First-principles data

With r2SCAN, we obtain for cubic CuPtTiMg [F-43m] a states at the Fermi level per eV per atom of its element (Ti 3d) of 1.84, a states at the Fermi level per eV per atom of its element (Pt 5d) of 0.23 and a states at the Fermi level per eV per atom of its element (Cu 3d) of 0.23.
Calculations on cubic PtPdTiMg [F-43m] with r2SCAN yield a states at the Fermi level per eV per atom of its element (Ti 3d) of 1.44, a states at the Fermi level per eV per atom of its element (Pd 4d) of 0.34 and a states at the Fermi level per eV per atom of its element (Pt 5d) of 0.40.